Simulation summary

Crystal  Space group  Case  Functional  Remark  Result
AlRb₂CsF₆  #11  -  r²SCAN  -  density 4.13 g/cm³; energy above competing phases 6 meV/atom; cohesive energy 4.53 eV/atom
ZrHfSr₂O₆  #11  -  r²SCAN  -  formation energy -3.6 eV/atom
SmSI  #166  -  r²SCAN  -  electron mass in the lightest direction 1.01 mₑ; electron mass in the heaviest direction 8.43 mₑ; density-of-states mass of the electrons 3.88 mₑ; electrons' distance to the next band at their edge 0.76 eV; electrons' least distance to the next band, among the states near their edge 0.64 eV; hole mass in the lightest direction 0.57 mₑ
Zn₃Ba₂Se  #166  -  r2SCAN+rVV10  -  volume 30 Å³/atom
Al₂TeS₄  #87  -  HSE  -  computed band gap 2.5 eV
WOsSn₃O₄  #160  -  r2SCAN+rVV10  -  formation energy -1.2 eV/atom
Li₂H  #166  -  r²SCAN  -  least plasma energy over polarisations 4.02 eV; share of sunlight that a flat surface absorbs 29 %; plasmonic quality −ε1/ε2 at 633 nm 7.01; reflectance at 633 nm 62 %; transmittance of daylight through a film 10 nm thick 97 %
RbAsTe₂  #166  -  r²SCAN  -  net magnetic moment 0.0 μB/atom
calcium hydride iodide  #129  -  G0W0@r2SCAN (with r2SCAN's spin-orbit coupling added)  -  computed least direct gap by G0W0 with spin-orbit coupling 5.67 eV; computed excess of the least direct gap over the band gap by G0W0 with spin-orbit coupling 0.60 eV
W₂NaO₆  #225  -  r²SCAN  -  net magnetic moment 0.0 μB/atom
BeH2S2  Fdd2  -  r²SCAN  -  density 1.76 g/cm³; energy above competing phases 18 meV/atom; cohesive energy 3.45 eV/atom
Hg2Br  C2/m  -  r2SCAN+rVV10  -  volume 31 Å³/atom
TaAgB₂O₆  #148  temperature: 300  Boltzmann equation in PET-MAD, on a structure that the potential relaxed and DFT didn't  -  share of the lattice thermal conductivity that is tunnelling between modes at 300 K by the Boltzmann equation in a learned potential 6 %; share of the heat-carrying phonons' scattering that is by four-phonon collisions at 300 K by the Boltzmann equation in a learned potential 17 %; free path beyond which half of the heat is carried at 300 K by the Boltzmann equation in a learned potential 11.3 nm; lattice thermal conductivity along a at 300 K by the Boltzmann equation in a learned potential 4.69 W/(m K); lattice thermal conductivity along b at 300 K by the Boltzmann equation in a learned potential 4.69 W/(m K); lattice thermal conductivity along c at 300 K by the Boltzmann equation in a learned potential 2.02 W/(m K)
lutetium(III) iodide  #148  -  HSE06+D3  -  net magnetic moment 0.0 μB/atom
Pr₃LiNa₂Cl₁₂  #143  -  HSE  4f levels left out  computed band gap 5.8 eV
ScNaS₂  #194  temperature: 300, bands: hse06, carriers: holes, doping: 19  r2SCAN's bands fitted to HSE06's (with spin-orbit coupling)  -  band gap of the bands used, in HSE06 with spin-orbit coupling 2.67 eV